DFT results

[r2SCAN meta-GGA] ordered In0.25Al0.75BAs2 (Cm, No. 8), C_{As} defect (site 7 of 8), 1 in every 24 substituted: density of states within about 0.4 eV of the Fermi level = 0.085 states/eV per atom
[HSE06 hybrid DFT] orthorhombic PtSi (Pnma), Al substituting for Pt, 1 in 16 (remark: doubtful): density of states within about 0.4 eV of the Fermi level = 0.194 states/eV per atom
[r2SCAN+D3(BJ)-ATM] Sc4O (scandium oxide) (Pm-3m, No. 221), V_{Sc}^{×} defect (14-fold site), supercell of 35 atoms: density of states within about 0.4 eV of the Fermi level = 1.268 states/eV per atom
[r2SCAN meta-GGA] Ba3PtPd4Au4 (P2): density of states within about 0.4 eV of the Fermi level = 0.292 states/eV per atom
[DFT (PBEsol)] NiHfP2 (nickel hafnium phosphide) (P4/nmm, No. 129), P_{i}^{×} defect, supercell of 32 atoms (remark: doubtful: the average over energy may be far from the value at the Fermi level itself, and can even change the other way): density of states within about 0.4 eV of the Fermi level = 0.407 states/eV per atom
[BLYP] CoAl6Si2 (P31m), Ni substituting for Si, 1 in 12: density of states within about 0.4 eV of the Fermi level = 0.271 states/eV per atom
[r2SCAN+SOC] intermetallic TaZn2Ga4 (I4/mmm, No. 139), Sn_{Ga} defect, 1 in every 16 substituted: density of states within about 0.4 eV of the Fermi level = 0.362 states/eV per atom
[MS-PBEl] Hf4RhPd3 (Pm), Zn substituting for Pd (site 2 of 3), 1 in 12: density of states within about 0.4 eV of the Fermi level = 0.738 states/eV per atom
[r2SCAN+SOC] intermetallic Ca2Pd3AuAl4 (P-4m2, No. 115), Na_{Ca} defect, 1 in every 8 substituted: density of states within about 0.4 eV of the Fermi level = 0.441 states/eV per atom
[HSEsol] GaAl3PSb3 (R3m), neutral Al vacancy (site 2 of 3), 32-atom cell: density of states within about 0.4 eV of the Fermi level = 0.202 states/eV per atom
[MS0] intermetallic MoCr4Ir (F-43m, No. 216), Co_{Ir} defect, 1 in every 4 substituted: density of states within about 0.4 eV of the Fermi level = 0.942 states/eV per atom, spin polarisation near the Fermi level = -9.29 %, net spin moment of the cell = 1.417 μB, largest spin moment on one atom = 1.735 μB
[r2SCAN meta-GGA] intermetallic PdAuAg6 (P-6m2, No. 187), Zn_{Au} defect, 1 in every 6 substituted: density of states within about 0.4 eV of the Fermi level = 0.253 states/eV per atom
[r2SCAN meta-GGA] ThSi2-type YSi2 (I41/amd): density of states within about 0.4 eV of the Fermi level = 0.424 states/eV per atom
[v2-sregTM] MgPtTe (magnesium platinum telluride) (F-43m, No. 216), Se_{Te} defect, 1 in every 8 substituted: density of states within about 0.4 eV of the Fermi level = 0.178 states/eV per atom
[r2SCAN meta-GGA] IrRu3O8 (iridium ruthenium oxide) (Immm, No. 71): density of states within about 0.4 eV of the Fermi level = 0.482 states/eV per atom, shear modulus (Hill average) = 107.9 GPa, Young's modulus (Hill average) = 288.0 GPa, energy of mixing from RuO2 and IrO2 in the P42/mnm structure = -11.39 meV/atom, Poisson's ratio (Hill average) = 0.334, longitudinal speed of sound in a polycrystal = 7.245 km/s
[N12] intermetallic Rh4CuAl5 (P4/mmm, No. 123): density of states within about 0.4 eV of the Fermi level = 0.270 states/eV per atom
[r2SCAN+D3(BJ)] TaTi5O12 (tantalum titanium oxide) (C2/m, No. 12), S_{O} defect (site 2 of 5), 1 in every 24 substituted: density of states within about 0.4 eV of the Fermi level = 0.476 states/eV per atom
[vdW-DF3-opt1] h-Al2Ti: density of states within about 0.4 eV of the Fermi level = 0.490 states/eV per atom
[MVS] Ga6N5As (Cm, No. 8), V_{Ga}^{×} defect (site 5 of 6), supercell of 24 atoms (remark: doubtful: a label or description may not fit the structure that was computed): density of states within about 0.4 eV of the Fermi level = 0.113 states/eV per atom
[HSE06 hybrid DFT] Hf2TiCrN4 (I-4m2): density of states within about 0.4 eV of the Fermi level = 0.266 states/eV per atom, spin polarisation near the Fermi level = 16.82 %, largest spin moment on one atom = 2.992 μB
[HSE06 hybrid DFT] CaPtP (calcium platinum phosphide) (P2_13, No. 198), N_{i}^{×} defect, supercell of 24 atoms: density of states within about 0.4 eV of the Fermi level = 0.289 states/eV per atom
[DFT (PBEsol)] intermetallic Sr2Rh3Zn (R-3m, No. 166): density of states within about 0.4 eV of the Fermi level = 0.912 states/eV per atom
[PBEsol+U] Ba3ScTi2O9 (barium scandium titanium oxide) (P-3m1, No. 164): density of states within about 0.4 eV of the Fermi level = 0.546 states/eV per atom, largest spin moment on one atom = 0.087 μB
[HISS] intermetallic Mg5In (C2/m, No. 12), Zn_{Mg} defect (site 3 of 3), 1 in every 45 substituted (remark: doubtful): density of states within about 0.4 eV of the Fermi level = 0.322 states/eV per atom
[HISS] ordered SrMg2Sn0.5Ge1.5 (C222, No. 21), Ca_{Sr} defect, 1 in every 6 substituted (remark: doubtful): density of states within about 0.4 eV of the Fermi level = 0.136 states/eV per atom
[DFT (PBEsol)] PbO2 (lead(IV) oxide) (Pnma, No. 62), Au_{Pb} defect, 1 in every 8 substituted: density of states within about 0.4 eV of the Fermi level = 0.161 states/eV per atom
[HSE06 hybrid DFT] PdBaSbO6 (P312, No. 149), H_{i}^{×} defect, supercell of 27 atoms: density of states within about 0.4 eV of the Fermi level = 0.367 states/eV per atom
[r2SCAN meta-GGA] ordered SrPtGa0.5Al0.5 (Ibam, No. 72): density of states within about 0.4 eV of the Fermi level = 0.532 states/eV per atom
[MS-PBEl] Ti2Co2NiSi4 (titanium cobalt nickel silicide) (P-3m1, No. 164), Cu_{Co} defect, 12.5% Cu doping (remark: doubtful: the average over energy may be far from the value at the Fermi level itself, and can even change the other way): density of states within about 0.4 eV of the Fermi level = 0.431 states/eV per atom
[HSE06 hybrid DFT] intermetallic Ta2Ni5 (C2/c, No. 15): density of states within about 0.4 eV of the Fermi level = 0.574 states/eV per atom
[r2SCAN+D3(BJ)] Ni2PTe2 (P6_3/mmc, No. 194): density of states within about 0.4 eV of the Fermi level = 0.512 states/eV per atom
[HSE03] Mg15Si (magnesium silicide) (P-6m2, No. 187): density of states within about 0.4 eV of the Fermi level = 0.359 states/eV per atom